DD-PBE0 on HSE06 geometries run on alpha-Al2O3 [R-3c], Si on Al's site, charge 0, spin 1/2, about C3 symmetry, nucleus: Al with 6 O at 1.84 to 1.98 Å, 3.37 Å from the atom with the most spin, mean of 3 alike (remark: this charge is never the stable one) finished: quadrupole coupling constant CQ(²⁷Al) = 2.67 MHz, Voronoi spin population of the atom = 0.004 electrons